## Ba4Mg2AgAuSn4 (Imm2)
PET-OMat-S (machine-learned potential) results
volume: 34.3 Å³ per atom

## BaPdSb (P-6m2), cell parameters taken from BaPdAs
r2SCAN+rVV10 results
density of states within about 0.2 eV of the Fermi level: 0.534 states/eV per atom
mean Fermi velocity: 5.255 10⁵ m/s

## Ga3In2As4Sb (Cm)
DFT-r2SCAN results
formation energy: -0.37 eV per atom

## In3TaS4 (I-43m)
DFT (LDA) results
formation energy: -0.58 eV per atom

## TaV2SiC4 (P3m1), pressurized to 4.5 GPa
v2-sregTM results
density of states within about 0.2 eV of the Fermi level: 0.422 states/eV per atom

## Cd3Pb2STe4 (R3m)
DFT-PBEsol results
volume: 35.9 Å³ per atom

## Mg2PtPd (Cmmm)
DFT-PBEsol results
remark: without LO-TO splitting
highest zone-center phonon frequency: 325 cm⁻¹

## Cu2CdTiS4 (I-42m)
DFT-PBEsol results
lowest optical phonon at the zone centre (negative if imaginary): 58.58 cm⁻¹

## Na2LaYSe4 (P2/m)
DFT-PBEsol results
formation energy: -1.71 eV per atom

## Ru7Ir (Cmm2)
DFT-r2SCAN results
electron-phonon coupling constant λ: 0.450
electrons' mean free path at 300 K: 7.805 nm

## Sc2In2AlN5 (R-3m)
DFT-PBEsol results
long-wavelength refractive index (mean over directions): 2.983

## MgCu4Sn (F-43m), (001) in-plane biaxial strain of -1%
DFT-r2SCAN results
remark: without LO-TO splitting
highest zone-center phonon frequency: 320 cm⁻¹

## Zr2S (P6_3/mmc), under uniaxial strain of +0.75% in the [0001] direction
HSEsol results
lowest optical phonon at the zone centre (negative if imaginary): 85.87 cm⁻¹

## VTi2SiC4 (P3m1)
OFR2 results
density of states within about 0.2 eV of the Fermi level: 0.327 states/eV per atom

## HfZn2Sb (I-4m2)
MACE-MPA-0 (machine-learned potential) results
volume: 18.2 Å³ per atom

## Pt2Al (Fm-3m)
DFT-r2SCAN results
elastic constant C44: 49.34 GPa
Poisson's ratio (Hill average): 0.357
longitudinal speed of sound in a polycrystal: 4.335 km/s
transverse speed of sound in a polycrystal: 2.045 km/s
elastic Debye temperature: 271.5 K